DFT results

| crystal | space group | theory | result |
|---|---|---|---|
| MoCo8 | I4/mmm | DFT (r2SCAN) | free-carrier plasma energy without interband screening 4.38 eV; unscreened plasma energy (minimum over polarisation directions) 3.92 eV; position of the lowest plasmon resonance 12.44 eV; plasmonic FOM (−Re ε/Im ε) at 633 nm 0.10; solar absorptivity of the opaque material 35 %; visible transmittance T_vis at a film thickness of 10 nm 14 % |
| AgSn5 | Cmmm | DFT (r2SCAN) | free-carrier plasma energy without interband screening 8.04 eV; unscreened plasma energy (minimum over polarisation directions) 6.87 eV; position of the lowest plasmon resonance 12.72 eV; plasmonic FOM (−Re ε/Im ε) at 633 nm 1.3; solar absorptivity of the opaque material 17 %; visible transmittance T_vis at a film thickness of 10 nm 12 % |
| Zr5Pb3Sn | P63/mcm | DFT (r2SCAN) | free-carrier plasma energy without interband screening 2.85 eV; unscreened plasma energy (minimum over polarisation directions) 2.26 eV; position of the lowest plasmon resonance 15.71 eV; solar absorptivity of the opaque material 48 %; visible transmittance T_vis at a film thickness of 10 nm 27 %; spectral extent of optical hyperbolicity 0.00 eV |
| SmCuSb2 | P4/nmm | DFT (r2SCAN) | free-carrier plasma energy without interband screening 4.92 eV; unscreened plasma energy (minimum over polarisation directions) 1.93 eV; position of the lowest plasmon resonance 15.03 eV; solar absorptivity of the opaque material 46 %; visible transmittance T_vis at a film thickness of 10 nm 27 %; spectral extent of optical hyperbolicity 0.08 eV |